Computed values

O6 Pt3 Zn1 in #65, neutral interstitial H atom, 30-atom host supercell | hybrid DFT (HSE06) (remark: doubtful) | total spin moment per cell 0.008 μ_B | largest local magnetic moment (spin contribution) 0.001 μ_B